compound; symmetry; functional; result
Y4RhInGe4; C2/m; r2SCAN; "electrons per atom (filled shells, Y 4d) 2.1; band centre from the Fermi level (filled shells, Y 4d) -2.47 eV; electrons per atom (filled shells, Rh 4d) 8.4; band centre from the Fermi level (filled shells, Rh 4d) -2.82 eV; electrons per atom (filled shells, In 5s) 1.1; band centre from the Fermi level (filled shells, In 5s) -6.17 eV"
CaMgZn17; R3m; r2SCAN; "plasma frequency 5.10 eV; rms Fermi velocity 7.50 ×10⁵ m/s; resistivity times mean free path 15.1 ×10⁻¹⁶ Ω m²; lowest plasma frequency 5.00 eV; highest plasma frequency 5.14 eV; resistivity times mean free path along best axis 15.0 ×10⁻¹⁶ Ω m²"
K2RaPb4; C2/c; r2SCAN; "nearest neighbours (Pb–Pb) 3.11 Å; nearest neighbours (K–Pb) 3.58 Å; nearest neighbours (Ra–Pb) 3.84 Å"
Ba3Au2Zn2P4; P-3m1; HSE06; calculated band gap with spin-orbit coupling 0.00 eV